DFT results

At the r2SCAN+rVV10 level, KHTeO3 (P2_1, monoclinic) shows a net spin moment of 0.0 μB per atom. At the DFT-r2SCAN level, LaIr3Ga2 (P6/mmm, hexagonal) shows a net spin moment of 0.0 μB per atom.